Calculated properties

## SiH₄ adsorbed on Mo(110)-(2×1)-O with 0.5 ML O in threefold hollows, coverage 0.89 per nm², intact
r2SCAN+rVV10 results
remark: at best metastable, as a reacted form is lower in r2SCAN+rVV10
Q_Bader(adsorbate), net: 0.04 e
ΔWF on adsorption: -0.47 eV